| compound | symmetry | case | theory | remark | surface energy [J/m^2] |
|---|---|---|---|---|---|
| ZrCuSi2 | P4/nmm | (100) facet, 7.4 Å film | PBEsol | - | 2.13 |
| Co2NiAl | I-4m2 | (100) facet, 3.6 Å film | PBEsol | - | 2.48 |
| Ba2Pd6AlSb | R-3m | (11-20) surface, 13.7 Å film | r2SCAN+SOC | doubtful: it includes the strain energy of another functional's geometry | 0.86 |
| NbCo | Pnma | (010) facet, 7.9 Å film | r2SCAN+rVV10 | - | 3.01 |
| La2CoRhO6 | R-3 | (11-20) facet, 8.4 Å film | PBEsol | doubtful | 1.06 |
| PdAg5Sn2 | P3m1 | (11-20) facet, 7.7 Å film | PET-OMAD-S (machine-learned potential) | - | 0.71 |
| Mg4Au3In | R-3m | (10-10) facet, 5.4 Å film | HSE06 | doubtful: it includes the strain energy of another functional's geometry | 0.76 |
| ZnO (zinc oxide) | I4/m | (110) facet, 11.6 Å film | WC | doubtful: it includes the strain energy of another functional's geometry | 0.63 |
| CaAg2Ga2 | P4/nmm | (100) facet, 8.6 Å film | SevenNet-0 (machine-learned potential) | - | 0.63 |
| Au3Ag2In | Pmmn | (100) facet, 4.8 Å film | PET-MAD-S 1.6 (machine-learned potential) | - | 0.70 |
| Hf2TiNbN4 | R3m | (11-20) surface, 7.8 Å film | r2SCAN+D3(BJ) | doubtful: it includes the strain energy of another functional's geometry | 3.06 |
| MnCoSn4 | I422 | (100) facet, 9.6 Å film | r2SCAN | doubtful | 0.74 |